Simulation summary

| formula | system | functional | remark | energy relative to the bulk rutile (P42/mnm) phase and free HF and H2O at 0 K [meV per cation] |
|---|---|---|---|---|
| unsupported ultrathin film of rutile-phase TiO2 (P42/mnm) consisting of 6 cation planes parallel to (101) | 2×1 cell, with 2 × (O replaced by 2 F) on each face per 50 Å² cell | LDA on r²SCAN+rVV10 geometries | not checked against measurements; these methods wrongly put other TiO2 phases below rutile | 6.4 |